Al2Tl2SSe3 (P3m1), -2% biaxial strain in the (0001) plane by r2SCAN => lattice parameter a 3.650 Å, c lattice constant 15.55 Å, volumetric mass density 6.774 g/cm^3, avg. NN distance r$_{NN}$ 2.699 Å, shortest bond length from Se to its first coordination sphere 2.537 Å, maximum first-shell Se–neighbour separation r$_{max}$ 2.549 Å